Calculated properties

wurtzite GaN alloyed with Zn and Zr at 8.33% and 8.33% of the cation sites, respectively, (0001) film, +2% biaxial strain, one Ga40Zn4Zr4N48 SQS / r2SCAN+rVV10 (remark: not checked against measurements) / cell parameter a: 3.288 Å / cell parameter c: 5.127 Å